When a Ga atom (bonded to 4 O; 3.91 Å from the defect) at an O vacancy (charge 0; the missing O was bonded to 2 In, 1 Ga and 1 Zn; nearest metals Ga at 1.5 Å, Zn at 1.8 Å, In at 2.0 Å, In at 2.5 Å and Zn at 3.3 Å) in InGaZnO4 (amorphous, quench rate = 3 K/ps) is calculated with LAK on r²SCAN geometries (remark: such values missed their lab check; a learned potential made the glass), the ⁷¹Ga quadrupolar coupling constant C_Q is -21.1 MHz.